At the r²SCAN ΔSCF level, the vacancy–vacancy complex (V_{O}–V_{O}) in B4 ZnO (charge +2, atom: Zn with 2 O at 1.95 to 1.96 Å and 3 Zn at 2.63 to 2.74 Å, 1.5 Å from the defect) (remark: such values missed their lab check, which had only other elements) shows a Zn 2p binding energy shift with respect to the pristine bulk of 1.82 eV, an initial-state contribution to the Zn 2p core-level shift relative to the perfect crystal of 2.68 eV and a screening contribution to the Zn 2p binding-energy shift with respect to the pristine crystal of -0.86 eV.
At the r²SCAN ΔSCF level, a Zn atom (neighbours O at 1.89, 1.95, 2.01 and 2.04 Å; nearest metal In at 2.99 Å; 3.77 Å from the defect) at interstitial H (charge +1; as a hydroxyl; nearest metals Ga at 2.3 Å, In at 2.6 Å, Ga at 2.6 Å, Zn at 2.7 Å and Ga at 2.9 Å) in amorphous InGaZnO4 (remark: not checked against measurements; a learned potential made the glass; without the cell's charged background, about 0.2 eV higher per unit of positive charge) shows a Zn 2p binding energy relative to the average for zinc in the defect-free film of -0.22 eV.